DFT results

formula & case & functional & remark & ¹⁷O quadrupole coupling C_Q (eQV_zz/h) [MHz] \\
\hline
a-InGaZnO$_{4}$ (cooling rate 270 K/ps) & O atom (bonded to 2 In and 2 Zn; 3.22 Å from the defect) at interstitial H (charge -1; as H on metal; nearest metals Ga at 1.6 Å, Ga at 2.2 Å, In at 2.2 Å, Ga at 2.8 Å and Zn at 3.0 Å) & HSE06 on r²SCAN geometries & such values missed their lab check; a learned potential made the glass; usually not the lowest form at this charge; the sign means little, as η is near 1 & -1.74 \\